Simulation summary

We ran DD-RSH-CAM on a Bi-for-As substitution in ordered AlSb0.5As0.5 [P-4m2] (atomically ordered alloy) and found that its nearest-neighbour Bi–Al distance, charge state 0 is 2.69 Å and its Bi dopant offset from the lattice site at q = 0 is 0.00 Å.

When the etch step (*O)3Si(OH) + HF(g) → (*O)2SiF(OH) + *OH (HF breaking the Si-O back bond, with a neighbouring group of the surface as the proton's relay) on OH-covered amorphous SiO2 (4.1 nm⁻²) (Si site with initial Si–O bond lengths of 1.60, 1.63, 1.64 and 1.64 Å, cell area 1.45 nm²) is calculated with r²SCAN+rVV10 (remark: one patch of a glass that a learned potential made; one site of one small amorphous model; the surface is metastable, as it has a lower form), the r(Si–F) for the newly formed bond, product is 1.57 Å, the length of the new O-H bond in the product (shorter of two) is 0.96 Å and the length of the new O-H bond in the product (longer of two) is 0.97 Å.

When an In atom (bonded to 6 O; to 5 O without the defect; 3.76 Å from the defect) at an O vacancy (charge 0; the missing O was bonded to 4 In; nearest metals In at 1.4 Å, In at 2.1 Å, In at 2.2 Å, In at 2.5 Å and In at 3.8 Å) in amorphous indium gallium zinc oxide with an atomic ratio of In:Ga:Zn = 10:1:1 is calculated with r²SCAN (remark: such values missed their lab check, which had only other elements; a learned potential made the glass; it may ionize in a larger cell), the C_Q (e²qQ/h) of ¹¹⁵In is 365 MHz and the quadrupole asymmetry parameter η is 0.43.

We ran rev-vdW-DF2 on Ir(C2H4)2Cp adsorbed on Ir(111) precovered with 5.0 O per nm² (surface cell area 1.61 nm²) (remark: this method missed its lab check on clean surfaces) and found that its formation energy (against Ir(C2H4)2Cp(g)) is -1.09 eV and its adsorption energy penalty vs. the clean surface (positive = weaker binding) is -0.02 eV.

When Se-site-doped 2H-WSe2 (P63/mmc) with an atomic ratio Cl/(Se + Cl) of 2.08% (6.7×10²⁰ cm⁻³) (layered crystal in bulk form, neutral dopant superlattice, r2SCAN+rVV10 cell parameters of the undoped host, SOC excluded) is calculated with r²SCAN on r²SCAN+rVV10 geometries (remark: not checked against measurements), the electron Fermi energy (EF − Ec) from the unperturbed host band structure at the same carrier concentration is 0.159 eV and the density of states at the Fermi energy for a rigid-band model of the pristine host with equal electron density is 6.8e+21 per eV per cm³.

We ran PBEsol on Ti in place of Cu at the θ-CuAl2(001) (Al-terminated)/TiN(001) coincidence interface (1 solute per 0.72 nm², 1:4 surface unit cell match, twist angle 0°, TiN strain 0.3% and 0.3%) (remark: not checked against measurements; an idealized interface, with no sites tried inside the TiN) and found that its lowest segregation energy, referenced to a substitutional site in bulk CuAl2 (negative values favour segregation) is -0.34 eV.

We ran B3LYP-D4/C-PCM on the third transition state in the aqueous cleavage of the Si-Si bond of SiF3-SiH2F (a cluster model of silicon) by OH⁻ (3 further explicit waters, etchant at 1 mol/L, associative path; at this point: 2 H transfers) and found that its Si–Si_LG distance (LG: leaving group) is 4.240 Å and its modulus of the imaginary frequency ωi is 524 cm-1.

We ran r²SCAN on the complex formed by a Hf-for-Al substitution and an O-for-N substitution in w-AlN (q = -2, point group C1) and found that its d_min(O–Al) at the defect (72-atom host supercell, 1 k-point) is 1.782 Å and its total spin moment m_spin is 0 μB.